HSE06@PBE run on SrAl2HfO6 (P4/mmm) finished: computed energy gap = 3.96 eV